First-principles data

With SevenNet-0 (machine-learned potential), we obtain for monoclinic HfWTi2C4 (space group C2/m) a bulk modulus of 267 GPa.
When Cu (Fm-3m) is measured, the bulk modulus is 140 GPa (cold-drawn). Calculations on Cu with optB86b-vdW yield a bulk modulus of 149 GPa.
With GFN1-xTB (tight binding), we obtain for trigonal PbSi5C6 (space group P3m1) a bulk modulus of 184 GPa.
With SevenNet-0 (machine-learned potential), we obtain for rhombohedral InGa3P2Sb2 (space group R3m) a bulk modulus of 47 GPa.
Calculations on cubic Pb2HfTiO6 (space group Fm-3m) with PBE+U yield a bulk modulus of 165 GPa.
With EAM (force field), we obtain for orthorhombic Ti4AgCu3 (space group Amm2) (remark: doubtful: it relaxed to a cell whose proportions differ from the given one's by over 8%) a bulk modulus of 96 GPa.
Calculations on TlSe-type KInS2 with MACE-MPA-0 (machine-learned potential) yield a bulk modulus of 24 GPa.
With MACE-MPA-0 (machine-learned potential), we obtain for rhombohedral CdZnSn2O6 (space group R3) a bulk modulus of 129 GPa.
Calculations on PbMnI4 (space group R-3m) with PBE+D3(BJ) yield a bulk modulus of 16 GPa.
With MACE-MPA-0 (machine-learned potential), we obtain for orthorhombic SrHfCo2Ga10 (space group Pmmm) a bulk modulus of 81 GPa.
Calculations on rhombohedral HfZr3O8 (space group R-3m) with MACE-MPA-0 (machine-learned potential) yield a bulk modulus of 235 GPa.
With SevenNet-0 (machine-learned potential), we obtain for tetragonal SrCo2ZrO6 (space group P4/mmm) a bulk modulus of 148 GPa.
Calculations on rhombohedral NbTaC2 (space group R3m) with PET-OMAD-S (machine-learned potential) yield a bulk modulus of 219 GPa.
With PET-OMat-S (machine-learned potential), we obtain for MnFeGa4O8 (space group F-43m) (remark: not the ground state) a bulk modulus of 159 GPa.
Calculations on B2 PdCu (space group Pm-3m) with PET-OMat-S (machine-learned potential) yield a bulk modulus of 151 GPa.
Measurements on Ge (phase not stated) find a bulk modulus of 75.4 GPa (273 K, cubic, from single-crystal elastic constants). With GFN1-xTB (tight binding), we obtain for 4H-Ge (P63/mmc before relaxation) a bulk modulus of 70 GPa.